First-principles data

1. the reaction CCHCHCC* → CHCHC* + C2* on Al-terminated D023-ZrAl3(110): r2SCAN+rVV10//rev-vdW-DF2 (remark: not checked against measurements) energy change of the surface reaction, each species adsorbed on its own 0.57 eV
2. the reaction HfCp2(NH)Cl2* → HfCp2Cl2* + NH* on Hf/N-terminated HfN(100): r2SCAN+rVV10//rev-vdW-DF2 (remark: this method puts whole depositions too far uphill) energy change of the surface reaction, each species adsorbed on its own 1.35 eV
3. GaF₃(011̄2) (5-fold-coordinated site), ligand transfer F* + TiCl4 → Cl* + TiFCl3, which hands Cl to a top Ga atom (originally bonded to 5 F), periodic surface cell, 2.01 nm² in area: ωB97M-V//r2SCAN+rVV10 (remark: not checked against measurements; the ligand ends on another atom) ΔE (most strongly bound state found → separated products) 1.61 eV
4. CH₂CCHCCH* → CHCCHCCH* + H* on Ir(100): optB88-vdW//rev-vdW-DF2 (remark: not checked against measurements) energy change of the surface reaction, each species adsorbed on its own 0.02 eV